Y2O3(111) (bixbyite, hydroxylated, bridging OH: 3.1 nm⁻²), surface Y atom (bonded to 5 O; 1.6 Å below the adsorbate-free surface's top heavy atom; one of 2 alike) beside the adsorbed product of the step O-H* + AlMe3 → O-AlMe2* + CH4, areal coverage of 0.52 per square nanometer / PBEsol ΔSCF on r2SCAN+rVV10 geometries (remark: its lab check passed, but had no case like this; the product may have lower forms; less sure for a transition metal in a compound) / ΔBE(Y 3d5/2) vs. the substrate peak: 0.20 eV